When Sc4ZrCu in P4/mmm is calculated with DFT (LDA), the D(E) averaged from about 0.2 eV below to about 0.2 eV above EF is 1.262 states/eV per atom.
When LiLu2TaO6 in P21/c is calculated with MACE-MPA-0 (machine-learned potential), the volume per atom is 12 Å^3/atom.